{"formula": "SiO2 (amorphous, dried, strained and exposed Si, free OH: 1.4/nm²)", "case": "reacted CoCp(CO)2 (inserted into a surface Si-O bond), coverage 0.69 per nm²", "xc": "r2SCAN on r2SCAN+rVV10 geometries", "remark": "one small patch, and a learned potential made the glass; the surface is metastable, as it has a lower form; other products may be lower", "shift of the vacuum level by the adsorbate (relative to the adsorbate-free surface) [eV]": -0.81}